Cd₅ZnO₆ [P-4m2, No. 115] was studied in SevenNet-l3i5 (machine-learned potential), where its formation energy per atom equals -1.02 eV per atom.
ScSbO₄ [C2/m, No. 12] was studied in SevenNet-l3i5 (machine-learned potential), where its formation energy per atom equals -2.27 eV per atom.